[DFT-LDA] BaRhIn₂, (001)-oriented film, about 8 Å thick, with Mg for the outermost In: density of states N(E) averaged over approximately E_F ± 0.2 eV = 0.575 states/eV per atom
[SevenNet-0 (machine-learned potential)] TiPtO4 (space group I41md): Voigt–Reuss–Hill shear modulus = 61.15 GPa, Young's modulus E in the Hill approximation = 166.9 GPa, C11 = 373.1 GPa, C12 = 53.12 GPa, C13 = 169.8 GPa, C33 = 330.2 GPa
[r2SCAN meta-GGA] ordered La₄Ge₂.₅Sn₀.₅ (space group I4̄), neutral Sn-on-Ge antisite (site 1 of 2), 28-atom cell: density of states N(E) averaged over approximately E_F ± 0.4 eV = 0.416 states/eV per atom
[BEEF-vdW] VPd₂Ag (space group Cmmm): density of states N(E) averaged over approximately E_F ± 0.4 eV = 0.944 states/eV per atom
[MEAM (force field)] Co₈Pt₃ (space group C2/m): bulk modulus K = 209 GPa
[BLYP] AgSnBi(110) slab (space group I4mm), 11.9 Å film: electron work function = 3.8 eV
[rVV10] Sn₂O₃ (tin sesquioxide) (space group C2/m): a = 14.54 Å, lattice constant b = 3.282 Å, lattice parameter c = 7.757 Å
[PET-OMAD-S (machine-learned potential)] Ca₃Hg₂P₄ (space group C2/m): volume per atom = 21 Å^3/atom
[HSE06 hybrid DFT] Zr₂NbCN₂ (space group I4/mmm), neutral N-on-C antisite, 30-atom cell: density of states N(E) averaged over approximately E_F ± 0.4 eV = 0.266 states/eV per atom
[DFT-LDA] BaIrPtS₅O (space group P1) (remark: doubtful: it includes the strain energy of another functional's geometry): heat of formation = -0.9 eV atom⁻¹
[DFT (PBEsol)] Ba2AuP (space group R3m) (remark: doubtful): orientationally averaged effective hole mass (harmonic average) = 1.911 mₑ
[r2SCAN meta-GGA] LaAuO₃ (space group P2₁/m): heat of formation = -2.1 eV atom⁻¹
[WC] LaSnBi₂ (space group P4/mmm), neutral Bi self-interstitial, 32-atom cell: density of states N(E) averaged over approximately E_F ± 0.4 eV = 0.522 states/eV per atom
[GAM] Mn₂FeSn (space group F4̄3m): density of states N(E) averaged over approximately E_F ± 0.4 eV = 0.923 states/eV per atom, spin polarization ratio near the Fermi energy = -41.08 %, maximum atom-resolved spin moment = 3.235 μB
[DFT (PBEsol)] MgNi₃(0001) slab (space group P6₃/mmc), 8.2 Å film: density of states N(E) averaged over approximately E_F ± 0.2 eV = 1.193 states/eV per atom, spin polarization ratio near the Fermi energy = -59.00 %, maximum atom-resolved spin moment = 0.505 μB
[r2SCAN meta-GGA] CmPd3 (space group Pm-3m): maximum atom-resolved spin moment = 6.761 μB
[r2SCAN meta-GGA] Mg₃SiS (space group Imma): volume per atom = 21 Å^3/atom
[r2SCAN meta-GGA] Cd₆SnSi₅P₉As₃ (space group P1), close pair: energy of the pair relative to the two isolated defects = 0.034 eV
[r²SCAN+rVV10] Hf₂ZrSn₂S₁₀ (space group Cm), isolated sheet, 1 layer: valence band maximum below the vacuum level = 6.9 eV
[r2SCAN meta-GGA] LaSO(110) slab (space group Cmce), 10.7 Å film: valence band maximum below the vacuum level = 3.8 eV
[vdW-DF2] Y5ScSb6 (space group C2/m), neutral Y vacancy (site 1 of 3), 36-atom cell: density of states N(E) averaged over approximately E_F ± 0.4 eV = 0.288 states/eV per atom
[TPSS] K₂SBrCl₅ (space group I4mm): orientationally averaged effective hole mass (harmonic average) = 1.987 mₑ
[r2SCAN meta-GGA] LaYPS(112̄0) slab (space group R3m), 8.1 Å film: surface energy σ = 1.3 J m⁻²
[r²SCAN+D3(BJ)-ATM] Zn₃PBrI₂ (space group Pm), Ge substituting for P, 1 in 4: total spin magnetic moment of the cell = 0.999 μB, maximum atom-resolved spin moment = 0.189 μB
[r²SCAN-L] SrBeF₄ (strontium fluoroberyllate) (space group P2₁/c), Ga substituting for Be, 1 in 8: theoretical largest spacing between adjacent energy levels near the Fermi level = 4.091 eV, theoretical energy separation between the highest filled and lowest empty states = 1.457 eV
[r²SCAN+SOC] Ba₂InPbP(010) slab (space group P2₁/m), 9.5 Å film: E_vac − E_CBM = 3.1 eV
[WC] FeCo₂Ga (space group Fm3̄m): density of states N(E) averaged over approximately E_F ± 0.4 eV = 0.484 states/eV per atom, spin polarization ratio near the Fermi energy = -8.78 %, maximum atom-resolved spin moment = 2.740 μB
[HSEsol] Ti₄C₃O (space group Cmmm), neutral C-site vacancy (site 2 of 2), 32-atom cell: density of states N(E) averaged over approximately E_F ± 0.4 eV = 0.259 states/eV per atom
[optPBE-vdW] Au₃Cd₅ (space group C2/c), Sn substituting for Cd (6-fold site), 1 in 20 (remark: doubtful): density of states N(E) averaged over approximately E_F ± 0.4 eV = 0.279 states/eV per atom
[r²SCAN+D3(BJ)-ATM] In3GaP2Sb2 (space group R3m), (11-20) surface, 10.8 Å film: E_vac − E_CBM = 4.0 eV
[r2SCAN meta-GGA] ordered Ta₀.₇₅Nb₀.₂₅Zn₃ (space group P6̄m2): ρ = 9.519 g/cm^3, mean nearest-neighbor separation = 2.712 Å, a = 5.683 Å, lattice parameter c = 8.859 Å, mean bond length at the Ta site for 12-fold coordination = 2.843 Å, mean bond length at the Nb site for 12-fold coordination = 2.844 Å
[HISS] Cu₁₁Al (space group P6̄2m), Pd substituting for Cu (site 4 of 4), 1 in 33 (remark: doubtful): density of states N(E) averaged over approximately E_F ± 0.4 eV = 0.192 states/eV per atom